According to LDA (VWN), PdAg3 in I4/mmm (remark: doubtful: it includes the strain energy of another functional's geometry) has a total-energy difference E − E_Pm-3m of 1.07 meV atom⁻¹. According to OFR2, MgIr2Sn2 in P-3m1 ((11-20) in-plane biaxial strain of +1.5%) has a density of states N(E) averaged over approximately E_F ± 0.2 eV of 0.390 states/eV per atom, an energy difference ΔE with respect to the unstrained lattice of 5.123 meV atom⁻¹ and an average in-plane stress (tensile positive) of 3.285 GPa. According to LDA, Li2MgGa in Fm-3m has a ΔE_f of -0.2 eV per atom. According to N12, TaNb2Mo2Rh in I4mm has an atomic volume of 16 Å³/atom. At the PET-OMat-S (machine-learned potential) level, In4Ga2P3As3 in P3m1 shows a lowest Γ-point phonon frequency excluding acoustic modes (imaginary reported as negative) of 31.50 cm^-1. At the HSE06 level, Nb10FeCo in I4/mmm shows a ΔE_f of 0.0 eV per atom. According to HSE06, TaNbMo8 in P-1 has a ΔE_f of -0.1 eV per atom. At the r2SCAN-L level, Zr4AgAl3 in I4/mmm shows a density of states N(E) averaged over approximately E_F ± 0.2 eV of 0.835 states/eV per atom.